Na₂BaNpBr₈ (space group P2/m); r²SCAN+rVV10; formation energy relative to the convex hull 70 meV/atom; cohesion energy 3.62 eV per atom; theoretical density 4.20 g cm⁻³; E_form (SOC) -1.844 eV per atom
Pt₉Si₂Sb (space group P4/mmm); r2SCAN meta-GGA; small-sphere absorption in water over the 400–700 nm range 7.2 μm²/μm³; small-sphere absorption in water over the 700–1350 nm range 2.9 μm²/μm³
CuAuSe₂ (space group C2/m); r²SCAN+rVV10; plasma energy 2.94 eV; rms Fermi velocity ⟨v_F²⟩^(1/2) 5.73 ×10⁵ m/s; electrical resistivity times electron MFP 34.1 ×10⁻¹⁶ Ω m²; lowest plasma frequency ωp 1.52 eV; ħω_p (max) 3.50 eV; ρ × λ (best axis) 24.8 ×10⁻¹⁶ Ω m²
ZnSO4·4H2O (space group P21/c); r²SCAN+rVV10; VB1–VB2 splitting 0.00 eV